Simulation summary

Q: What does vdW-DF give for the (001) face of scheelite-type yttrium arsenate (5.6 Å thick layer)?
A: The ionization potential (IP) is 7.2 eV.

Task: estimate the PBE+D3(BJ) result for HfSnSe$_2$Te$_2$ in Pm.
Answer: cell parameter a 6.454 angstrom, b 3.803 angstrom, c 6.942 angstrom, mass density 6.923 g/cm3, average nearest-neighbor distance ⟨d$_{NN}$⟩ 2.745 angstrom and cell angle beta (conventional cell) 90.55 deg

Task: estimate the r2SCAN result for a thin (001)-oriented layer of magnesia (MgO) (thickness ≈ 8 Å, Zn substituted for the outermost Mg).
Answer: average nearest-neighbor distance ⟨d$_{NN}$⟩ 2.098 angstrom, vertical distance between the top and bottom atoms 6.396 angstrom and distance from a substituted site to the nearest host atom in the film 2.098 angstrom

Task: estimate the rigid-ion Morse (force field) result for the (100) face of GeTiO$_4$ in P$\bar{4}$2$_1$m (6.8 Å thick layer).
Answer: surface energy per unit area 1.9 J/m²

Q: What does CHGNet 0.3.0 (machine-learned potential) give for the (10-10) surface of TiPdGe in P-62m (7.6 Å film)?
A: The surface energy per unit area is 0.9 J/m².

Task: estimate the PET-MAD-S 1.6 (machine-learned potential) result for HfNb8N9 in I41md (far pair).
Answer: E$_{int}$ of the pair (< 0 for attraction) 0.064 eV

Q: What does HSEsol give for neutral antisite arsenic on the phosphorus sublattice in In$_4$N$_2$PAs in I$\bar{4}$2m (supercell size: 32 atoms)?
A: The calculated E$_{LUMO}$ − E$_{HOMO}$ is 0.000 eV.

Task: estimate the vdW-DF-cx result for the (11-20) surface of ScAlN2 in R3m (6.5 Å film).
Answer: calculated direct band gap 2.111 eV

Task: estimate the PBEsol result for CoPtNi in P3m1.
Answer: cell parameter a 2.617 angstrom, c 6.210 angstrom, mass density 14.09 g/cm3, average nearest-neighbor distance ⟨d$_{NN}$⟩ 2.481 angstrom and min. internuclear distance 2.413 angstrom

Task: estimate the LDA result for a neutral indium-site vacancy in In$_2$MnFeO$_6$ in P$\bar{6}$m2 (30-site supercell, all Δμ = 0 relative to the elemental phases) (remark: doubtful: it includes the strain energy of another functional's geometry).
Answer: defect formation enthalpy ΔH$_f$ 4.0 eV

Task: estimate the AM05 result for a neutral Sn-on-Ge antisite in GeSiCSn in P3m1 (36-atom cell).
Answer: density of electronic states g(E) within roughly 0.4 eV on either side of the Fermi level 0.108 states/eV per atom

Q: What does PBEsol give for a free-standing 2D crystal of CuC$_2$N$_2$S$_2$ in P$\bar{1}$ (1 ML) (remark: not the ground state; doubtful: the run may have ended in a false, metastable or unconverged electronic or spin state)?
A: The net spin moment is 0.0 μB per atom.